DFT results

Within DFT (PBEsol), CdSiBr6 [R-3] is found to have a bulk modulus B of 27 GPa.